Q: What does r2SCAN with semicore states give for a Ga atom (bonded to 5 O at 1.87 to 2.04 Å) (the lower in coupling of 2 such) in amorphous 1:4:1 indium-gallium-zinc oxide (defect-free, melt-quenched sample 1) (remark: such values missed their lab check; a learned potential made the glass)?
A: The C_Q (e²qQ/h) of ⁷¹Ga is -14.5 MHz.

Task: estimate the B2GP-PLYP-D3(BJ)//ωB97X-D3(BJ) result for the gas-phase dissociation SiMe2(NEtMe) → SiMe2 + NEtMe (remark: not checked against measurements).
Answer: BDE at 0 K 2.94 eV

Q: What does HSE06 (partly with r2SCAN force constants) + T-matrix and Boltzmann transport give for Ge incorporated on the Al sublattice in alpha-aluminum oxide [R-3c] (defects of charge +1 at 1×10²⁰ cm⁻³, no scattering by free electrons or holes, mean over crystal directions) (remark: the same calculation in r2SCAN missed its lab check on dopants that give free carriers; the defect's scattering is probably a little low)?
A: The lattice thermal conductivity κL at 300 K including only the force-constant perturbation of the defect is 36.4 W m-1 K-1.

Q: What does r2SCAN+rVV10 give for a free-standing (001) film of 8 cation layers cut from non-polar orthorhombic (Pbcn) HfO2 (indexed on a 4.9 × 5.7 × 5.2 Å cell, bare) (remark: not checked against measurements)?
A: The mean QTAIM charge of the cations in cation plane 1 from the surface (top and bottom averaged) is 2.59 e, the mean QTAIM charge of the cations in cation plane 2 from the surface (top and bottom averaged) is 2.66 e, the mean QTAIM charge of the cations in cation plane 3 from the surface (top and bottom averaged) is 2.67 e and the mean QTAIM charge of the cations in cation plane 4 from the surface (top and bottom averaged) is 2.67 e.